Crystal & Symmetry & System & Method & Remark & Result \\
\hline
Al1 Rh1 Ru1 Si1 & No. 216 & neutral Ru antisite on the Al site, 32-atom cell & PBEsol & - & density of states within about 0.4 eV of the Fermi level 0.496 states/eV per atom \\
MgHf4N5 & I4/m & (110) surface, 10.0 Å film & r2SCAN & - & surface energy 2.57 J/m² \\
Al3 Ca2 Pd1 & No. 194 & - & r²SCAN+rVV10 & - & density of states within about 0.4 eV of the Fermi level 0.377 states/eV per atom \\
Cl1 O3 Sc1 Sr2(100) & No. 129 & 10.2 Å film & r2SCAN & - & ionization energy 4.54 eV \\
Sn3Ge5Se8 & Cm & - & PBE0 & doubtful: it includes the strain energy of another functional's geometry & energy of mixing from SnSe and GeSe in the Pnma structure 3.781 meV/atom \\
Sn2Mo2S5Se3 & Cm & sheet, 1 layer & r²SCAN+D3(BJ) & doubtful & ionization energy 5.63 eV \\
Co2 Sc1 Ti1(110) & No. 225 & 6.4 Å film & LDA & - & magnetic moment 0.00 μB per atom \\
Mo3 Ni4 V8 W1 & No. 139 & - & r2SCAN & - & volume 13.1 Å³ per atom \\
Pd2 Ti1 Zn3(110) & No. 99 & 4.5 Å film & PBEsol & - & magnetic moment 0.00 μB per atom \\
Al1 As3 Ga5 P3 & No. 156 & - & r²SCAN+D3(BJ) & - & calculated widest gap near the Fermi level 1.403 eV; calculated gap between filled and empty levels 1.403 eV \\
scandium aluminate & - & (010) thin film, about 8 Å thick (on the ordered crystal's own axes) & PBEsol & - & electron affinity 1.82 eV \\
PtTa2Te3Se3 & Cm & - & rVV10 & - & density of states within about 0.4 eV of the Fermi level 0.259 states/eV per atom; energy of mixing from PtTa2Se6 and PtTa2Te6 in the C2/m structure 5.066 meV/atom \\
AgSn2Bi & Cmcm & (001) surface, 8.5 Å film & r2SCAN & - & surface energy 0.44 J/m² \\
Hf1 K2 Pb1 Se4 & No. 10 & substitutional Nb impurity at the Hf site, 1 in 4 & HSE06 & - & calculated widest gap near the Fermi level 1.090 eV; calculated gap between filled and empty levels 1.090 eV; net spin moment of the cell 1 μB; largest spin moment on one atom 0.814 μB \\
Ag1 Cu5 & No. 65 & - & PBEsol & - & volume 12.2 Å³ per atom \\
Cl1 Eu1 F1(100) & No. 129 & 10.1 Å film & HSE06 & - & largest spin moment on one atom 6.731 μB \\
enargite-type copper thiophosphate & - & substitutional Se impurity at the S site (site 1 of 3), 1 in 16 & HSE06 & doubtful: it includes the strain energy of another functional's geometry & substitution energy 0.37 eV \\
Cu2Al & P-3m1 & (10-10) surface, 10.7 Å film & r2SCAN & - & work function 4.52 eV \\
In6 La1 Rh4 & No. 121 & - & BEEF-vdW & - & density of states within about 0.4 eV of the Fermi level 0.564 states/eV per atom \\
indium monoxide & No. 139 & - & BLYP & - & shear modulus (Hill average) 22.60 GPa; Young's modulus (Hill average) 61.35 GPa; Poisson's ratio (Hill average) 0.357 \\
Mg2 O2 S3 Zn3 & No. 1 & - & r2SCAN & - & electron effective mass 0.24 electron masses \\
C1 Ge2 Si1 & No. 6 & substitutional P impurity at the Si site (next to 3 C), 1 in 6 & r2SCAN & doubtful: the average over energy may be far from the value at the Fermi level itself, and can even change the other way & density of states within about 0.4 eV of the Fermi level 0.089 states/eV per atom \\
Mn2 Ni9 Pt1 & No. 65 & - & PBEsol & - & formation energy -0.06 eV per atom \\
As2 S1 Sc6 & No. 12 & - & optB88-vdW & - & formation energy -1.19 eV per atom \\